## decomposition of CoH(PF3)4* to Co(PF3)4* + H* over Co/Si-terminated CoSi(100) in the presence of coadsorbed N(CH3)2 (2.6 nm⁻²), 1.56 nm² cell
rev-vdW-DF2 results
Co-H distance in the transition state (breaking bond): 1.82 Å
magnitude of the transition state's imaginary frequency (rigid slab): 541 cm-1
net Bader charge on the adsorbate in the transition state: -0.52 e
zero-point correction to the forward barrier: -0.15 eV